Computed values

[r2SCAN] Lu3Pd4 (space group R-3): 450 nm reflectance = 42 %, 550 nm reflectance = 45 %, 633 nm reflectance = 57 %, 650 nm reflectance = 60 %
[r2SCAN] NbRhIrIn (space group I-4m2): 450 nm reflectance = 57 %, 550 nm reflectance = 54 %, 633 nm reflectance = 52 %, 650 nm reflectance = 51 %
[r2SCAN] SrCu2 intermetallic (space group C2/m): 450 nm reflectance = 50 %, 550 nm reflectance = 57 %, 633 nm reflectance = 63 %, 650 nm reflectance = 64 %
[r2SCAN] TaNiIrZn intermetallic (space group I-4m2): 450 nm reflectance = 54 %, 550 nm reflectance = 57 %, 633 nm reflectance = 55 %, 650 nm reflectance = 55 %
[r2SCAN] MgAu6Zn5 intermetallic (space group Immm): 450 nm reflectance = 77 %, 550 nm reflectance = 70 %, 633 nm reflectance = 70 %, 650 nm reflectance = 71 %
[r2SCAN] dysprosium vanadium boride DyVB4 (space group Pbam): 450 nm reflectance = 45 %, 550 nm reflectance = 46 %, 633 nm reflectance = 47 %, 650 nm reflectance = 48 %
[r2SCAN] BaZnGa intermetallic (space group P-1): 450 nm reflectance = 45 %, 550 nm reflectance = 46 %, 633 nm reflectance = 48 %, 650 nm reflectance = 48 %
[r2SCAN] VRhIrPt intermetallic (space group Pmmm): 450 nm reflectance = 71 %, 550 nm reflectance = 70 %, 633 nm reflectance = 68 %, 650 nm reflectance = 68 %
[r2SCAN] AgZn5 (space group Amm2): 450 nm reflectance = 78 %, 550 nm reflectance = 73 %, 633 nm reflectance = 70 %, 650 nm reflectance = 70 %
[r2SCAN] indium arsenide InAs3 (space group R-3m): 450 nm reflectance = 49 %, 550 nm reflectance = 49 %, 633 nm reflectance = 52 %, 650 nm reflectance = 52 %
[r2SCAN] strontium zinc aluminum silicide Sr2Zn3Al4Si (space group P-4m2): 450 nm reflectance = 58 %, 550 nm reflectance = 55 %, 633 nm reflectance = 57 %, 650 nm reflectance = 56 %
[r2SCAN] CrNi5Pd2 (space group I4/mmm): 450 nm reflectance = 64 %, 550 nm reflectance = 69 %, 633 nm reflectance = 71 %, 650 nm reflectance = 71 %